DFT results

MACE-MPA-0 (machine-learned potential) gives CsKBaMnBr6 [P3m1] (remark: doubtful: the cell and its end members may not have kept one structure) a mixing enthalpy with respect to P-3m1 Cs2BaMnBr6 and P-3m1 K2BaMnBr6 of 1.126 meV atom⁻¹.